Computed values

* O vacancy with added NH near the interface of nitrided SiO2 on the polar faces of 4H-SiC, 0.9 Å into the amorphous SiO<sub>2</sub> from interface 1, the Si face, (0001), of 4H-SiC against nitrided SiO<sub>2</sub>: HSE (remark: one site in one model; the passivant doesn't stay bonded at the defect) total spin magnetic moment (q = -1) 1 Bohr magnetons, largest atomic Hirshfeld spin population, on Si, charge state -1 0.51 Bohr magnetons